Calculated properties

PBEsol gives a 4-atom Re cluster on bare β-Mo<sub>2</sub>N(001) (most stable structure located, not reacted with the substrate) (remark: the same calculation in r2SCAN+rVV10 missed its lab check; rests on an intact structure that is metastable against reacting with the surface) a binding energy per atom relative to isolated adatoms (positive = bound) of 0.88 eV, a single-atom removal energy, referenced to an isolated adatom on the surface of 1.56 eV, a per-atom energy with the bulk metal as zero of 1.87 eV, a per-atom atomisation energy of the adsorbed cluster into gas-phase atoms, leaving the clean slab of 6.91 eV and a ΔE of fission into supported clusters of size 2 and 2 of 2.43 eV.

PBEsol predicts that a 2-atom Co cluster on bare Si<sub>0.5</sub>Ge<sub>0.5</sub>(100) (p(2×2), tilted dimers) (energetically lowest form found, including reactive binding to the surface) (remark: the same calculation in r2SCAN+rVV10 missed its lab check; an atom lies within the surface; it reacts with the surface, and a lower structure may well be missing) has a binding energy per atom relative to isolated adatoms (positive = bound) of 0.52 eV, a per-atom energy with the bulk metal as zero of -0.14 eV and a per-atom atomisation energy of the adsorbed cluster into gas-phase atoms, leaving the clean slab of 5.96 eV.

PBEsol gives Nb_4 on O-terminated TiN(111), O filling every site of the next N layer (most stable structure located, not reacted with the substrate) (remark: the same calculation in r2SCAN+rVV10 missed its lab check; rests on an intact structure that is metastable against reacting with the surface; an idealized termination) a binding energy per atom relative to isolated adatoms (positive = bound) of -0.19 eV, a single-atom removal energy, referenced to an isolated adatom on the surface of -0.14 eV and a per-atom energy with the bulk metal as zero of 1.79 eV.

PBEsol gives Nb_2 on single-layer MoSe<sub>2</sub> (most stable structure located, not reacted with the substrate) (remark: the same calculation in r2SCAN+rVV10 missed its lab check; rests on an intact structure that is metastable against reacting with the surface) a binding energy per atom relative to isolated adatoms (positive = bound) of 1.25 eV, a single-atom removal energy, referenced to an isolated adatom on the surface of 2.50 eV and a per-atom energy with the bulk metal as zero of 3.77 eV.

HSE06+D3(BJ)//r2SCAN+rVV10 gives Mo_6 on bare Si(100)-p(2×2) featuring buckled surface dimers, no passivation (most stable structure located, not reacted with the substrate) (remark: the same calculation in r2SCAN+rVV10 missed its lab check; may include a change of the surface itself; an atom lies within the surface; the intact adatom is only metastable; rests on an intact structure that is metastable against reacting with the surface; the program warned about an electronic state; the heaped form may be barely stable, or a saddle) a binding energy per atom relative to isolated adatoms (positive = bound) of 0.87 eV.

r2SCAN+rVV10 gives a cluster of 5 Ag atoms on bare CoSi<sub>2</sub>(111) ending in Si-Co-Si (most stable structure located, not reacted with the substrate) (remark: this method missed its lab check) a binding energy per atom relative to isolated adatoms (positive = bound) of -0.30 eV, a single-atom removal energy, referenced to an isolated adatom on the surface of -0.25 eV, a per-atom energy with the bulk metal as zero of 0.04 eV, a per-atom atomisation energy of the adsorbed cluster into gas-phase atoms, leaving the clean slab of 3.13 eV and a ΔE of fission into supported clusters of size 3 and 2 of 0.09 eV.

r2SCAN+rVV10 gives Pt(111)-supported Ni3 cluster (most stable structure located, not reacted with the substrate) (remark: this method missed its lab check; the program warned about an electronic state) a binding energy per atom relative to isolated adatoms (positive = bound) of 0.16 eV, a single-atom removal energy, referenced to an isolated adatom on the surface of 0.53 eV, a per-atom energy with the bulk metal as zero of 0.50 eV and a per-atom atomisation energy of the adsorbed cluster into gas-phase atoms, leaving the clean slab of 4.34 eV.

PBEsol gives a 6-atom rhenium cluster adsorbed on the α-cristobalite SiO<sub>2</sub>(101) surface bearing 2.4 trimethylsiloxy and 2.4 OH groups per nm² (most stable structure located, not reacted with the substrate) (remark: the same calculation in r2SCAN+rVV10 missed its lab check; an atom lies within the surface; may include a change of the surface itself; includes the cost of raising sunken adatoms to the surface; rests on an intact structure that is metastable against reacting with the surface) a binding energy per atom relative to isolated adatoms (positive = bound) of 5.03 eV.